Simulation summary

Q: What does SCAN give for a Sn<sub>Si</sub> center in hexagonal yttrium disilicide (1/16 substitution) (remark: doubtful: it includes the strain energy of another functional's geometry)?
A: The substitution energy is 0.81 eV.

Q: What does PET-OMat-S (machine-learned potential) give for N substituting for C in Hf2CSb in R-3m (1 in 7)?
A: The substitution energy is -1.12 eV.

Task: estimate the r²SCAN result for Au substituting for Pb (site 1 of 4) in Pb4Sn3S6Se in Cm (1 in 12) (remark: doubtful).
Answer: substitution energy 1.68 eV

Task: estimate the r²SCAN result for a Sb<sub>S</sub> center in rhombohedral In<sub>4</sub>HgP<sub>4</sub>S in R3m (1/4 substitution).
Answer: substitution energy 1.88 eV

Task: estimate the r²SCAN result for a S<sub>Se</sub> center in tetragonal CdY<sub>2</sub>Se<sub>4</sub> in I4<sub>1</sub>/amd (1/16 substitution) (remark: doubtful: it includes the strain energy of another functional's geometry).
Answer: substitution energy -0.26 eV

Q: What does r²SCAN give for a Li<sub>Mg</sub> center in cubic AgAuMg<sub>2</sub> in Fm-3m (1/16 substitution)?
A: The substitution energy is 0.08 eV.

Task: estimate the r²SCAN result for a substitutional vanadium impurity at the palladium site in pyrite-type palladium pernitride (1/16 substitution) (remark: doubtful).
Answer: substitution energy -1.44 eV

Q: What does MS0 give for I substituting for Br in Fr2ScTlBr6 in Fm-3m (1 in 24) (remark: doubtful: it includes the strain energy of another functional's geometry)?
A: The substitution energy is 0.64 eV.

Q: What does LDA give for a Co<sub>Ir</sub> center in monoclinic IrZr<sub>3</sub> in C2 (1/8 substitution) (remark: doubtful: it includes the strain energy of another functional's geometry)?
A: The substitution energy is 1.35 eV.

Q: What does r²SCAN give for a Na<sub>K</sub> center (next to 6 Bi and 8 K) in rhombohedral Bi<sub>2</sub>AuK<sub>5</sub> in R-3m (1/20 substitution)?
A: The substitution energy is 0.39 eV.

Task: estimate the PET-OMAD-S (machine-learned potential) result for W substituting for Ta (site 2 of 2) in Ta3Ti2VC6 in P-1 (1 in 6).
Answer: substitution energy 1.43 eV

Task: estimate the r²SCAN result for an As<sub>N</sub> center (site 3 of 3) in monoclinic Ga<sub>4</sub>N<sub>3</sub>P in Pm (1/12 substitution).
Answer: substitution energy 1.18 eV

Q: What does r²SCAN give for a Hf<sub>In</sub> center (site 2 of 2) in rhombohedral In<sub>3</sub>Te<sub>4</sub> in R-3m (1/12 substitution) (remark: doubtful: it includes the strain energy of another functional's geometry)?
A: The substitution energy is -1.01 eV.

Q: What does r²SCAN give for an Al<sub>B</sub> center (site 2 of 2) in orthorhombic mercury tetraborate in Pmn2<sub>1</sub> (1/16 substitution)?
A: The substitution energy is -0.70 eV.

Task: estimate the GAM result for a Cd<sub>Sc</sub> center in tetragonal InHfSc<sub>2</sub> in P4/mmm (1/16 substitution) (remark: doubtful: it includes the strain energy of another functional's geometry).
Answer: substitution energy 0.50 eV

Q: What does BEEF-vdW give for a Ti<sub>Sn</sub> center (6-fold site) in monoclinic tritin tetroxide in P2<sub>1</sub>/c (1/12 substitution)?
A: The substitution energy is -3.88 eV.

Task: estimate the PET-OMat-S (machine-learned potential) result for a Br<sub>Se</sub> center (next to 3 Ta) in trigonal TaZrSe<sub>4</sub> in P-3m1 (1/16 substitution) (remark: doubtful: it includes the strain energy of another functional's geometry).
Answer: substitution energy -0.61 eV

Task: estimate the HSE06 result for a Co<sub>Ge</sub> center in hexagonal GST-147 in P-3m1 (1/4 substitution) (remark: doubtful: it includes the strain energy of another functional's geometry).
Answer: substitution energy -0.02 eV

Task: estimate the HSE06+D3(BJ) result for Cl substituting for Se (site 1 of 2) in 3R-NbSe2 in R3m (1 in 32) (remark: doubtful: the cells may differ in a second way, such as a distortion that only some of them made, so their differences needn't come from the stated change).
Answer: substitution energy -1.30 eV

Task: estimate the vdW-DF2 result for a Zn<sub>Cd</sub> center in tetragonal GaCd<sub>2</sub>CuTe<sub>4</sub> in I-42m (1/8 substitution) (remark: doubtful: it includes the strain energy of another functional's geometry).
Answer: substitution energy -0.14 eV

Q: What does PET-OMat-S (machine-learned potential) give for a Re<sub>Ge</sub> center in α-germanium monotelluride in R3m (1/27 substitution)?
A: The substitution energy is 2.88 eV.

Q: What does OFR2 give for Cd substituting for Ca in CaZnPtGe2 in I-4m2 (1 in 5) (remark: doubtful: it includes the strain energy of another functional's geometry)?
A: The substitution energy is 2.67 eV.

Task: estimate the r²SCAN result for Al substituting for Mg in D019 Mg3Y in P63/mmc (1 in 18).
Answer: substitution energy -0.50 eV

Task: estimate the vdW-DF3-opt1 result for a Bi<sub>Zn</sub> center in spinel zinc gallate (1/4 substitution).
Answer: substitution energy 3.75 eV